Task: estimate the r2SCAN result for Heusler Cu2TiIn (Fm-3m).
Answer: Cu 3d projected DOS at the Fermi level (states/eV per Cu atom) 0.090, Ti 3d projected DOS at the Fermi level (states/eV per Ti atom) 1.25, In 5s projected DOS at the Fermi level (states/eV per In atom) 0.008 and In 5p projected DOS at the Fermi level (states/eV per In atom) 0.17

Task: estimate the r2SCAN result for GdPtSbO6 (P312).
Answer: density of states effective mass for electrons 2.9 mₑ, 300 K effective density of conduction-band states NC 1.2e+20 cm⁻³, separation between the lowest conduction band and the next one of the same spin 0.24 eV, energy separation to the opposite-spin conduction band minimum 0.07 eV, valence-band hole effective mass 2.9 mₑ and mdh* 6.3 mₑ

Task: estimate the r2SCAN+rVV10 result for AcGaS3 (C2/m).
Answer: distance between the nearest gallium and sulfur atoms 2.23 Å and distance between the nearest actinium and sulfur atoms 3.06 Å

Task: estimate the r2SCAN+rVV10 shifted to the HSE06 gap result for CsKNa2Se2 (P4mm).
Answer: optical absorption edge at 1 μm⁻¹ (direct transitions only) 3.03 eV, calculated onset–gap separation (E_onset − E_gap) 0.12 eV, optical absorption edge at 10 μm⁻¹ (direct transitions only) 4.01 eV, direct absorption coefficient at 589 nm 0.00 per μm and theoretical maximum power conversion efficiency of a 0.5 μm thick solar cell from direct absorption 4.0 %

Q: What does r2SCAN+U+rVV10 give for Tl₂CoBr₄ (P2₁/m)?
A: The principal EFG component Vzz at the Co site is 1.11 ×10²¹ V/m², the EFG asymmetry (Co) is 0.13, the magnitude of the Co quadrupole coupling constant is 11.2 MHz and the frequency of the uppermost Co NQR line is 2.41 MHz.

Q: What does r2SCAN give for CaMnTa₂N₄ (Cmcm)?
A: The magnitude of the Mn spin magnetic moment with spin-orbit coupling is 2.52 μ_B.

Q: What does r2SCAN give for Mg₃₀CdZnO₃₂ (P4/mmm)?
A: The 4d orbital population per Cd atom (occupied states) is 9.9, the occupied Cd 4d band centre relative to the VBM is -6.88 eV, the 3d orbital population per Zn atom (occupied states) is 9.9, the occupied Zn 3d band centre relative to the VBM is -4.58 eV, the 2p orbital population per O atom (occupied states) is 5.5 and the occupied O 2p band centre relative to the VBM is -2.58 eV.

Task: estimate the r2SCAN+rVV10 result for C₁₄H₁₆O₈S (P2₁).
Answer: electron effective mass along a 1.5 mₑ and electron effective mass along the b axis 28 mₑ

Q: What does r2SCAN give for LaPtCuGe₂ (P4/nmm)?
A: The ρλ product along the least favorable axis is 22.9 ×10⁻¹⁶ Ω m².

Task: estimate the r2SCAN result for Sc3Cu4Ge4 (Immm).
Answer: Sc 3d projected DOS at the Fermi level (states/eV per Sc atom) 0.37, Cu 3d projected DOS at the Fermi level (states/eV per Cu atom) 0.072, Ge 4s projected DOS at the Fermi level (states/eV per Ge atom) 0.010 and Ge 4p projected DOS at the Fermi level (states/eV per Ge atom) 0.14

Q: What does r2SCAN give for SrHf(PO4)2 (C2/m)?
A: The rate of change of the band gap with pressure is 17.0 meV/GPa, the calculated hydrostatic deformation potential of the gap (dE_g/dlnV) is -1.01 eV, the calculated slope of the minimum direct gap vs. ln(V/V0) is -1.01 eV and the bulk modulus is 59.4 GPa.

Q: What does r2SCAN give for Sc₆PdP₂S₃ (C2/m)?
A: The volume-specific absorption cross-section σ_abs/V of a small sphere in H₂O (400–700 nm) is 20 μm²/μm³ and the volume-specific absorption cross-section σ_abs/V of a small sphere in H₂O (700–1350 nm) is 11 μm²/μm³.

Q: What does r2SCAN give for CaNiGa (Pnma)?
A: The N(EF) is 0.52 per eV per atom.

Q: What does r2SCAN give for La₂Ni₃CuSi₄ (P-4m2)?
A: The N(EF) is 0.45 per eV per atom.

Task: estimate the r2SCAN result for Ti₄Ga₂CO (P-3m1).
Answer: 3d orbital population per Ti atom (occupied states) 2.8, occupied Ti 3d band center relative to the Fermi level -2.28 eV, 4s orbital population per Ga atom (occupied states) 1.2, occupied Ga 4s band center relative to the Fermi level -6.24 eV, 4p orbital population per Ga atom (occupied states) 2.3 and occupied Ga 4p band center relative to the Fermi level -2.91 eV

Q: What does r2SCAN give for ordered Hf₀.₁₂₅Zr₀.₇₅Ti₀.₁₂₅ (Amm2)?
A: The reflectivity at 450 nm is 61 %, the reflectivity at 550 nm is 64 %, the reflectivity at 633 nm is 62 % and the reflectivity at 650 nm is 63 %.